Q: What does DFT (r2SCAN) give for orthorhombic AgAuCuSbTe₄ (space group P222) (on the lattice of AgAuCuVTe4)?
A: The DOS within ~0.2 eV of EF is 0.788 states/eV per atom.

Task: estimate the DFT (PBEsol) result for SrSn4Se5 (space group Immm) (-3% uniaxial strain along [010]).
Answer: strain-induced change in total energy 11.72 meV per atom and uniaxial stress σ (positive in tension) -4.792 GPa

Task: estimate the DFT (r2SCAN) result for tetragonal ZnGa₂SnN₄ (space group I-42m).
Answer: atomic volume 12.4 Å³ per atom

Q: What does DFT (r2SCAN) give for rhombohedral ordered Ga₀.₅Al₀.₅N (space group R-3m) (at 3 GPa)?
A: The a-axis lattice constant is 2.909 Å, the c-axis length is 28.55 Å, the density is 5.937 g/cm^3, the mean nearest-neighbour (NN) spacing is 2.048 Å, the minimum first-shell distance around Ga is 2.079 Å and the maximum distance from Ga to its first-shell neighbors is 2.089 Å.

Q: What does DFT (r2SCAN) give for monoclinic Nb₃RuCN₃ (space group Pm)?
A: The average distance from the Nb site to its 6 nearest neighbors is 2.221 Å.

Q: What does DFT (PBEsol) give for orthorhombic BaCaHf₂O₆ (space group Imm2) (on the lattice of SrCaHf2O6) (remark: without LO-TO splitting)?
A: The highest-frequency Γ mode without LO–TO splitting is 826 1/cm.

Q: What does AK13 give for hexagonal ordered W₀.₂₅Mo₀.₇₅Se₂ (space group P-6m2)?
A: The calculated bandgap energy is 1.11 eV.

Task: estimate the MACE-MPA-0 (machine-learned potential) result for cubic Ca₃PbO₅ (space group P-43m).
Answer: atomic volume 16.8 Å³ per atom

Task: estimate the hybrid DFT (HSE06) result for trigonal Sr₃Ti₂ZrO₉ (space group P-3m1) (-2.4% biaxial strain in the (0001) plane).
Answer: calculated Eg^dir 3.967 eV

Task: estimate the hybrid DFT (HSE06) result for tetragonal MgTl₂SiS₄ (space group I-42m).
Answer: density 4.992 g/cm^3, mean nearest-neighbour (NN) spacing 2.439 Å, a-axis lattice constant 7.881 Å, c-axis length 6.313 Å and average distance from the S site to its 2 nearest neighbors 2.313 Å

Q: What does PET-OMat-S+D3(BJ) (machine-learned potential) give for rhombohedral ordered Hf₀.₂₅Zr₀.₇₅Cl₂ (space group R3m)?
A: The Hill shear modulus is 27.70 GPa, the Hill-averaged Young's modulus is 68.02 GPa, the single-crystal elastic constant C11 is 149.8 GPa, the single-crystal elastic constant C12 is 17.37 GPa, the single-crystal elastic constant C13 is 10.65 GPa and the single-crystal elastic constant C33 is 49.28 GPa.

Q: What does BEEF-vdW give for NbWMo2 (space group Imm2)?
A: The atomic volume is 16.5 Å³ per atom.

Q: What does hybrid DFT (HSE06) give for SnGe5Si2 (space group R3m)?
A: The calculated Eg^dir is 0.565 eV.

Q: What does DFT-LDA give for trigonal Zn₂OCl₂ (space group P-3m1)?
A: The compression modulus is 49 GPa.

Task: estimate the DFT (PBEsol) result for BeCu2BrCl3 (space group Cm).
Answer: calculated bandgap energy 2.09 eV

Task: estimate the mBEEF result for orthorhombic ScInO₃ (space group Pna2₁).
Answer: E_form -2.75 eV/atom

Q: What does DFT (PBEsol) give for Ni4GaAs3 (space group P-6m2) (remark: without LO-TO splitting)?
A: The highest-frequency Γ mode without LO–TO splitting is 308 1/cm.

Task: estimate the SevenNet-0 (machine-learned potential) result for tetragonal BeZn₃O₄ (space group I-42m) (remark: without LO-TO splitting).
Answer: highest-frequency Γ mode without LO–TO splitting 636 1/cm

Q: What does HSE12s give for trigonal Ba₃Fe₂PbO₉ (space group P-3m1) (remark: not the ground state)?
A: The DOS within ~0.4 eV of EF is 0.077 states/eV per atom, the spin polarization P close to the Fermi level is 97.45 % and the maximum site-projected spin moment is 3.966 μB.

Task: estimate the DFT (PBEsol) result for orthorhombic LaYCu₂In₆ (space group Amm2).
Answer: E_form -0.34 eV/atom

Task: estimate the DFT (PBEsol) result for Zr6ScGa2O3 (space group C2/m).
Answer: lowest optical-branch frequency at the BZ center (negative for an imaginary mode) 88.26 1/cm

Q: What does DFT (r2SCAN) give for monoclinic Mg₃Zr₂TiN₆ (space group C2/m)?
A: The atomic volume is 10.9 Å³ per atom.

Q: What does HISS give for tetragonal Rb₂GaF₅ (space group P4/mmm)?
A: The effective mass of electrons is 0.57 mₑ.

Q: What does hybrid DFT (HSE06) give for orthorhombic MnPt₂ (space group Immm) (remark: not the ground state)?
A: The DOS within ~0.2 eV of EF is 0.480 states/eV per atom, the spin polarization P close to the Fermi level is -10.73 % and the maximum site-projected spin moment is 4.380 μB.